DFT results

When a platinum substitutional in face-centered tetragonal In (1 in 32) is calculated with HSE, the density of states within about 0.4 eV of the Fermi energy is 0.405 states/eV per atom.

When BaCo2Si2 [I4/mmm, #139] is calculated with SOGGA, the density of states within about 0.4 eV of the Fermi energy is 0.476 states/eV per atom.

When a neutral copper vacancy (next to 4 Ag and 8 Cu) in IrAgCu6 [P4/mmm, #123] (32-atom cell) is calculated with r2SCAN+SOC, the density of states within about 0.4 eV of the Fermi energy is 0.571 states/eV per atom.

When Y2AgGa9 [P4/mmm, #123] is calculated with DFT-LDA, the density of states within about 0.4 eV of the Fermi energy is 0.321 states/eV per atom.

We ran HISS on substitutional hafnium on the calcium site in Ba2CaMg3 [P4/mmm, #123] (1 in 4) and found that its density of states within about 0.4 eV of the Fermi energy is 0.777 states/eV per atom.

When substitutional manganese on the cobalt site (next to 5 Co and 8 Fe) in Fe6Co4PdNi [P4mm, #99] (12.5% Mn) is calculated with r²SCAN, the density of states within about 0.4 eV of the Fermi energy is 0.654 states/eV per atom, the spin polarization near the Fermi level is -57.61 %, the net μ_spin per cell is 52.54 μ_B and the largest atomic spin magnetic moment is 3.093 μ_B.

We ran rVV10 on Nb2WSe2S4 [Cm, #8] and found that its density of states within about 0.4 eV of the Fermi energy is 0.362 states/eV per atom.

We ran r2SCAN+SOC on substitutional zirconium on the yttrium site in YAu8Al2 [C2/m, #12] (1 in 4) and found that its density of states within about 0.4 eV of the Fermi energy is 0.284 states/eV per atom.

We ran HSE on substitutional magnesium on the titanium site (site 2 of 4) in Ti7CuAl6 [P2/m, #10] (1 in 14) and found that its density of states within about 0.4 eV of the Fermi energy is 0.594 states/eV per atom.

When ScNiZnAl [Imm2, #44] is calculated with optB88-vdW, the density of states within about 0.4 eV of the Fermi energy is 0.471 states/eV per atom.

We ran HISS on a neutral Mg vacancy in SrMg2Sn4 [P-1] (28-atom cell) and found that its density of states within about 0.4 eV of the Fermi energy is 0.294 states/eV per atom.

We ran HSE on Sc6Pd2GaSn3 [I4mm, #107] and found that its density of states within about 0.4 eV of the Fermi energy is 0.532 states/eV per atom and its E_mix (ref. Sc3PdGa2 and Sc3PdSn2, both P4/mmm) is 9.956 meV atom⁻¹.